Formula, System, Method, Remark, Result
3/4-ML Cl-covered GaN(0001) (ML = one Cl per top Ga), "top Ga atom (originally bonded to 3 N and 2 Cl) carrying 1 I (the surface has 1 Cl fewer), simulation cell with a 1.05 nm² cross-section parallel to the surface", r2SCAN+rVV10, the polar slab has an unscreened field, Bader net atomic charge (NAC) of Ga 1.56 e; displacement of the Ga atom away from the surface -0.04 angstrom; d_min(Ga–surface) 1.94 angstrom; number of remaining Ga–surface bonds 3
GaF3 (01-12) with one GaF3 unit added, "added Ga atom (originally bonded to 6 F) carrying 1 NMe2 (the surface has 1 F fewer), simulation cell with a 2.01 nm² cross-section parallel to the surface", r2SCAN+rVV10, a state may be metastable, Bader net atomic charge (NAC) of Ga 2.06 e; Σq_Bader over the ligands -0.36 e; displacement of the Ga atom away from the surface 0.03 angstrom; d_min(Ga–surface) 1.95 angstrom; number of remaining Ga–surface bonds 3